With r²SCAN+rVV10, we obtain for a single W adatom on bare AlN(10-10) (remark: this method missed its lab check on barriers; assumes that the spin changes freely along the path) an activation energy for adatom hopping in the second easiest direction of 2.046 eV.
With r²SCAN+rVV10, we obtain for a single O atom adsorbed on clean InAs(110) (remark: this method missed its lab check on barriers; the saddle lies beneath the surface) an activation energy for adatom hopping in the second easiest direction of 1.735 eV.